BaPt2Ga2 (I4/mmm), La substituting for Ba, 1 in 5 by SG4 -> average DOS within approximately ±0.4 eV of the Fermi level 0.574 states/eV per atom
SrAl4O7 (C2/c), Rb substituting for Sr, 1 in 4 by r²SCAN+D3(BJ) -> M_tot per cell 1 μ_B, largest local magnetic moment (spin contribution) 0.513 μ_B
NbFeGe (Pnma), (010) surface plane, 7.6 Å film by r2SCAN -> vacuum work function 4.4 eV
ordered La2Br2.5Cl0.5 (C2/m), (010) surface plane, 8.0 Å film by PBEsol -> average DOS within approximately ±0.2 eV of the Fermi level 0.926 states/eV per atom
SrMg2Rh (Cmcm), (001) surface plane, 4.0 Å film by PBEsol -> specific surface energy 0.8 J/m2
MgTiCu4In2 (P4/mmm), Hf substituting for Ti, 1 in 4 by AM05 (remark: doubtful: it includes the strain energy of another functional's geometry) -> substitutional energy -0.2 eV
In4P3As (R3m), (11-20) surface, 6.3 Å film by HSE12 -> calculated minimum vertical band gap 1.704 eV
RhCo (I41/amd), (110) surface plane, 5.1 Å film by PBEsol -> average DOS within approximately ±0.2 eV of the Fermi level 1.653 states/eV per atom, largest local magnetic moment (spin contribution) 2.013 μ_B
V2TiMoO8 (Immm) by HSE06 (remark: doubtful) -> calculated band-gap energy 0.6 eV
ZrMoAl6 (P4/mmm), Hf substituting for Zr, 1 in 4 by BLYP -> average DOS within approximately ±0.4 eV of the Fermi level 0.394 states/eV per atom
TeSe2, neutral vacant Se site in a sheet, 36-atom cell, Se-rich by r2SCAN (remark: doubtful: the cells may differ in a second way, such as a distortion that only some of them made, so their differences needn't come from the stated change) -> energy of formation 0.3 eV
SrSnS3 (R-3), V substituting for Sn, 1 in 6 by PBEsol -> M_tot per cell 1 μ_B, largest local magnetic moment (spin contribution) 0.858 μ_B